Computed values

We ran RPBE at r²SCAN's lattice on a nearest-neighbor B<sub>Si</sub>–Au<sub>Si</sub> pair in diamond cubic elemental silicon (space group No. 227) (charge 0, Cs but nearly C3v symmetry) (remark: the ground state's spin is unsure; another spin is lower in r2SCAN) and found that its average B–Si bond length (3 bonds of the defect B, 64-site supercell, single k-point) is 2.049 Å.